First-principles data

Formula & Method & Remark & Γ$_{edge}$ per path for hops along the step foot at 25 °C [s⁻¹] & Γ$_{edge}$ per path for hops along the step foot at 100 °C [s⁻¹] & Γ$_{edge}$ per path for hops along the step foot at 250 °C [s⁻¹] & Γ$_{edge}$ per path for hops along the step foot at 400 °C [s⁻¹] \\
\hline
isolated Bi adatom at the A step of stepped Ru(0001) (square microfacet) & transition-state theory on r2SCAN+rVV10 with PBEsol's prefactor & this method missed its lab check on barriers; the slab's magnetism may be an artefact & 13000 & 590000 & 4.5e+07 & 5e+08 \\
a single Ni adatom at an A step (with a square microfacet) of Pt(111) & transition-state theory on PBEsol & the same calculation in r2SCAN+rVV10 missed its lab check on barriers; a lower route may have been missed & 0.14 & 79 & 110000 & 6.1e+06 \\